First-principles data

compound, system, theory, net Bader charge on the adsorbate [e], vacuum level shift on adsorption [eV]
"HNMe2 adsorbed on AlN(10-10), with one F on each top Al and one H on each top N", molecularly adsorbed at 1.08 per nm², r2SCAN+rVV10, 0.10, -0.79